Hf9Ni11 (I4/m) / DFT (r2SCAN) / total magnetic moment per atom: 0.0 μ_B/atom
monoclinic AlB2AsO6 (C2, no. 5) / DFT (r2SCAN) / calculated band gap: 5.4 eV